Calculated properties

According to WC, Al<sub>2</sub>InP<sub>2</sub>As [P3m1, No. 156] has a harmonic average of the effective mass of holes over crystal directions of 0.246 m₀.
At the PBEsol level, V<sub>3</sub>B<sub>4</sub> [Immm, No. 71] (uniaxial strain ∥ [100]: -1%) shows a wavenumber of the lowest-lying optical phonon at the Brillouin zone centre (negative if imaginary) of 254.6 cm⁻¹.
At the r2SCAN level, cobalt monosilicide [Immm, No. 71] shows a volume of 11.5 Å3/atom.
According to HSE06, MoNa<sub>2</sub>O<sub>2</sub>Te<sub>2</sub> [C2/c, No. 15] (remark: without LO-TO splitting) has a maximum zone-center phonon frequency (no LO-TO splitting) of 938 cm⁻¹.
At the HSE06 level, Ti<sub>2</sub>SrCa<sub>2</sub>O<sub>7</sub> [I4/mmm, No. 139] shows a calculated E<sub>g</sub> (direct) of 3.761 eV.
At the r2SCAN level, MoCr<sub>2</sub>Nb<sub>2</sub>Ta [Cmmm, No. 65] ((010) in-plane biaxial strain of -2.4%) shows a DOS within ~0.2 eV of E<sub>F</sub> of 0.739 states/eV per atom, a strain energy per atom of 20.29 meV/atom and a mean in-plane stress σ<sub>∥</sub> (positive = tensile) of -9.488 GPa.
According to HSE06, Li7O2Cl3 [I4/mmm] has a calculated band-gap energy of 6.55 eV.
According to PET-OMat-S (machine-learned potential), Pd<sub>6</sub>ZrSc [P4/mmm, No. 123] has a C<sub>44</sub> of 92.84 GPa, a Voigt-Reuss-Hill Poisson ratio ν<sub>VRH</sub> of 0.300, an isotropic aggregate V<sub>P</sub> of 5.025 km/s, a v<sub>t</sub> (polycrystal) of 2.688 km/s and an elastic Debye temperature θ<sub>D</sub> of 353.5 K.